Simulation summary

amorphous 63.9SiO₂·26.5La₂O₃·9.5Al₂O₃
functional: r²SCAN+rVV10
remark: a learned potential made the glass
ρ: 4.271 g cm⁻³
modulus of elasticity in tension: 80.6 GPa
average coordination number of the cations: 5.29
bond length (mean): 2.116 Å
formation energy relative to the pure elements: -3.37 eV per atom

amorphous Ge₃₅As₃₃Se₃₂
functional: DFT-r2SCAN
remark: a learned potential made the glass
total dielectric constant (electronic + ionic): 17.2

amorphous Ta88Zr12 oxide
functional: r²SCAN with HSE06's shift
remark: a learned potential made the glass
theoretical Tauc-plot optical bandgap: 4.66 eV
refractive index at 633 nm: 2.121

amorphous 29.9In₂O₃·41.7ZnO·19.4SnO₂·9Ga₂O₃
functional: DFT-r2SCAN
remark: a learned potential made the glass
total dielectric constant (electronic + ionic): 14.4

amorphous Sb₅₂Te₃₃S₁₅
functional: r²SCAN with HSE06's shift
remark: a learned potential made the glass; this method failed a lab check: Tauc gap, between like materials
theoretical Tauc-plot optical bandgap: 0.569 eV

amorphous (In₂O₃)₀.₇₅₄(HfO₂)₀.₂₄₆
functional: r²SCAN+rVV10
remark: a learned potential made the glass
ρ: 7.363 g cm⁻³
modulus of elasticity in tension: 122 GPa
average coordination number of the cations: 5.76
bond length (mean): 2.153 Å
formation energy relative to the pure elements: -2.09 eV per atom

amorphous Si77Y23 oxynitride with 67% N
functional: r²SCAN with HSE06's shift
remark: a learned potential made the glass
theoretical Tauc-plot optical bandgap: 4.42 eV
refractive index at 633 nm: 1.979

amorphous (ZrO₂)₀.₈₅(TiO₂)₀.₁₅
functional: DFT-r2SCAN
remark: a learned potential made the glass
total dielectric constant (electronic + ionic): 25.4